DFT results

Task: estimate the r²SCAN+rVV10 result for bilayer α-In2Se3 with oppositely polarized layers (tetrahedral sides inward) sliding from AcBbA BcCaB into AcBbA CaAbC registry (biaxial strain ε = -1%, site order: bottom to top, uppercase = anion) (remark: not checked against measurements; a layer's own planes slip at some shifts, so it may keep its form only by symmetry; a change to the β form may be easier than sliding).
Answer: sliding barrier ΔE 18.54 meV per unit cell and interlayer sliding barrier per unit area 1.347 meV Å⁻²